Calculated properties

crystal  space group  theory  mixing energy relative to Ca and Sr in the Fm-3m structure [meV/atom]
ordered Sr0.5Ca0.5  P4/mmm  PBE  17.16